At the r2SCAN meta-GGA level, HfZr<sub>2</sub>Ir (I-42m) shows a plasma frequency ω<sub>p</sub> of 1.96 eV, a Fermi velocity v<sub>F</sub> (rms) of 1.75 ×10⁵ m/s, a ρλ of 24.3 ×10⁻¹⁶ Ω m², a smallest intraband plasma frequency of 1.85 eV, a largest principal value of ω<sub>p</sub> of 2.16 eV and a ρ<sub>0λ</sub> along the best axis of 20.5 ×10⁻¹⁶ Ω m².
At the r2SCAN+rVV10 shifted to the HSE06 gap level, BeIBr (Ima2) shows a RI (long-wavelength limit) of 1.87, an electronic dielectric constant of 3.52, a n at 589 nm of 1.91, a Δn(λ → ∞) of 0.048, a birefringence (λ = 589 nm) of 0.051 and an Abbe number V<sub>d</sub> of 33.
At the r2SCAN+rVV10 level, PtH<sub>2</sub>Cl<sub>6</sub> (C2/c) shows a ΔE(VB1–VB2) of 0.00 eV.
At the r2SCAN meta-GGA level, Ta3NbIn2C2 (P3m1) shows a maximum ρλ over the transport axes of 26.3 ×10⁻¹⁶ Ω m².
At the r2SCAN meta-GGA level, Rh<sub>4</sub>Ir<sub>5</sub>Pt (C2/m) shows a real part ε<sub>1</sub> of the complex permittivity for 633 nm light of -30 and an imaginary relative permittivity (2nk) at 633 nm of 35.
According to r2SCAN meta-GGA, La3Pd4Ga4 (Immm) has a real part ε<sub>1</sub> of the complex permittivity for 633 nm light of -2.5 and an imaginary relative permittivity (2nk) at 633 nm of 17.
At the r2SCAN meta-GGA level, ScAgIn (P-6m2) shows an average volume per atom of 21 Å3/atom.
According to r2SCAN meta-GGA, KYb(CO3)2 (C2/c) has a C<sub>44</sub> of 16.3 GPa, a C<sub>55</sub> of 29.9 GPa, a C<sub>66</sub> of 65.0 GPa, a C<sub>15</sub> of 6.0 GPa, a C<sub>25</sub> of -8.1 GPa and a C<sub>35</sub> of 5.3 GPa.